First-principles data

rev-vdW-DF2 predicts that adsorbed H atom on the (111) surface of Ir precovered with 1.9 CF3C(O)CHC(O)CF3 per nm² (1.61 nm² cell, hfac: hexafluoroacetylacetonate) (remark: this method missed its lab check on clean surfaces; the clean surface's cell may differ in width) has a coverage-induced change in adsorption energy from the clean surface (positive if weaker) of 0.04 eV. RPBE//rev-vdW-DF2 predicts that chd adsorbed on Rh(111) precovered with 1.9 (Cp) per nm² (1.57 nm² cell, chd: 1,3-cyclohexadiene) (remark: the same calculation in rev-vdW-DF2 missed its lab check on clean surfaces; the clean surface's cell may differ in width) has a coverage-induced change in adsorption energy from the clean surface (positive if weaker) of 0.58 eV. r2SCAN+rVV10//rev-vdW-DF2 gives AlH3(N(CH3)3) adsorbed on Al/Ni-terminated NiAl(110) precovered with 2.4 dmap per nm² (1.64 nm² cell, dmap: 1-dimethylamino-2-propoxide) (remark: the same calculation in rev-vdW-DF2 missed its lab check on clean surfaces; the layer has a lower arrangement that the search missed; the clean surface's cell may differ in width) a coverage-induced change in adsorption energy from the clean surface (positive if weaker) of 0.26 eV. rev-vdW-DF2 predicts that Ni(CH2CHCH2)2 adsorbed on Ni/Si-terminated NiSi(111) precovered with 5.2 Cl per nm² (1.16 nm² cell) (remark: this method missed its lab check on clean surfaces; the layer rearranges into a higher form than its reference, and a lower one may exist; the search may have missed a lower arrangement of the layer; it binds differently on the clean surface) has a coverage-induced change in adsorption energy from the clean surface (positive if weaker) of 1.52 eV. optB88-vdW//rev-vdW-DF2 predicts that SiH4 adsorbed on Si-terminated IrSi(011) (axes b < a < c) precovered with 4.4 PF3 per nm² (1.57 nm² cell) (remark: the same calculation in rev-vdW-DF2 missed its lab check on clean surfaces; an adsorbed state may be short-lived) has a coverage-induced change in adsorption energy from the clean surface (positive if weaker) of -0.07 eV. rev-vdW-DF2 gives CH3CHI adsorbed on Ru(0001) precovered with 2,3-dimethylbutadiene at 1.3 molecules per nm² (1.59 nm² cell, dmbd: 2,3-dimethylbutadiene) (remark: this method missed its lab check on clean surfaces; the clean surface's cell may differ in width) a coverage-induced change in adsorption energy from the clean surface (positive if weaker) of 0.10 eV. rev-vdW-DF2 gives CH2CHCHCH2-precovered Mo(110) (1.7 CH2CHCHCH2 per nm²) with adsorbed Mo(CH2CHCHCH2)3 (A = 1.75 nm²) (remark: this method missed its lab check on clean surfaces; an adsorbed state may be short-lived) a coverage-induced change in adsorption energy from the clean surface (positive if weaker) of 2.83 eV. RPBE//rev-vdW-DF2 predicts that Si3H8 adsorbed on the Si-terminated (10-12) face of TaSi2 after preadsorption of 7.9 CH3 species per nm² (A = 1.53 nm²) (remark: the same calculation in rev-vdW-DF2 missed its lab check on clean surfaces; the surface itself rearranges; the layer rearranges into a lower form than its reference; an adsorbed state may be short-lived; it may split as it lands; the layer has a lower arrangement that the search missed; the clean surface was searched harder than the layer; it binds differently on the clean surface) has a coverage-induced change in adsorption energy from the clean surface (positive if weaker) of 0.34 eV. optB88-vdW//rev-vdW-DF2 predicts that SiH3CH3 on I-covered, Si-terminated TiSi2(111) (C54 phase, I coverage 5.9 nm⁻²) (A = 1.36 nm²) (remark: the same calculation in rev-vdW-DF2 missed its lab check on clean surfaces; the layer has a lower arrangement that the search missed; it binds differently on the clean surface) has a coverage-induced change in adsorption energy from the clean surface (positive if weaker) of -0.02 eV. r2SCAN+rVV10//rev-vdW-DF2 predicts that AlI3 on Al-terminated θ-CuAl2(001) with 6.8 preadsorbed I atoms per nm² (A = 1.46 nm²) (remark: the same calculation in rev-vdW-DF2 missed its lab check on clean surfaces; the surface itself rearranges; an adsorbed state may be short-lived; it binds differently on the clean surface) has a coverage-induced change in adsorption energy from the clean surface (positive if weaker) of 1.58 eV. r2SCAN+rVV10//rev-vdW-DF2 gives HI on Co/Si-terminated CoSi(100) with 6.0 preadsorbed I atoms/nm² (A = 1.17 nm²) (remark: the same calculation in rev-vdW-DF2 missed its lab check on clean surfaces; the slab's lower magnetic state isn't used; it binds differently on the clean surface) a coverage-induced change in adsorption energy from the clean surface (positive if weaker) of 0.49 eV. rev-vdW-DF2 gives SiH2I2 adsorbed on Ru/Si-terminated CsCl-type RuSi(110) precovered with 7.2 Cl per nm² (0.97 nm² cell) (remark: this method missed its lab check on clean surfaces; the layer rearranges into a higher form than its reference, and a lower one may exist; an adsorbed state may be short-lived; it may split as it lands; it binds differently on the clean surface) a coverage-induced change in adsorption energy from the clean surface (positive if weaker) of 1.15 eV.